Simulation summary

compound	space group	system	method	result
Sr2Pd2Al	Fdd2	(010) surface, ending in Al over Sr and, on the other side, ending in Sr over Pd	r²SCAN	mean surface energy 0.96 J/m²; mean tensile surface stress averaged over directions 1.0 N/m
La₃Bi₅O₁₂	I-43m	(2 1 1) slab, top layer La₂Bi₂O, then O and, on the other side, top layer 2 La, then Bi₂O₄	r²SCAN	mean surface energy 0.81 J/m²; filled surface states above valence top 0.43 eV; empty surface states below conduction bottom 1.05 eV; mean tensile surface stress averaged over directions 0.3 N/m
Ba₄Nb₁₄O₂₃	Cmmm	(1 1 0) slab, top layer O, then O, Ba and NbO and, on the other side, top layer O, then NbO and NbO	r²SCAN	mean surface energy 1.18 J/m²; mean tensile surface stress averaged over directions 0.8 N/m
Zr₂₃S₃₂	P1	(0 0 1) slab, top layer Zr₃S₄, then ZrS₄ and, on the other side, top layer Zr₂S₄, then 2 Zr	r²SCAN	mean surface energy 0.61 J/m²; mean tensile surface stress averaged over directions 1.0 N/m